Simulation summary

ScCu₂Ga/germanium(001) | r2SCAN with HSE06 band edges (remark: this method failed its lab check) | n-type Schottky barrier 0.29 eV | p-type Schottky barrier 0.36 eV
lutetium/gallium arsenide (110) | r2SCAN with HSE06 band edges (remark: this method failed a lab check: a barrier's change between two contacts on one III–V crystal; this method failed a lab check: a barrier's change between two nitrides or other such compounds on Si or Ge) | n-type Schottky barrier 0.51 eV | p-type Schottky barrier 0.71 eV
titanium carbide/beryllium telluride (001) | r2SCAN with HSE06 band edges (remark: this method failed a lab check: a barrier's change between two contacts on one III–V crystal; this method failed a lab check: a barrier's change between two nitrides or other such compounds on Si or Ge) | n-type Schottky barrier 1.24 eV | p-type Schottky barrier 1.17 eV
a-Sc₀.₆Ta₀.₄O₁.₉/gallium nitride heterojunction | r2SCAN with hybrid band edges (remark: a learned potential made the glass; this method failed a lab check: barrier for electrons) | conduction-edge offset (Sc₀.₆Ta₀.₄O₁.₉ minus GaN) 1.569 eV